Computed values

Calculations on LaTaOs4Ge3 (space group I4mm) with r²SCAN yield a volumetric mass density of 14.01 g/cm^3, a cohesive energy per atom of 6.55 eV/atom and a DOS(E_F) of 0.41 per eV per atom.